Formula  Symmetry  Functional  Density [g/cm³]  Cohesive energy [eV/atom]
triclinic Hf16O31Te  P1  r2SCAN  10.10  7.60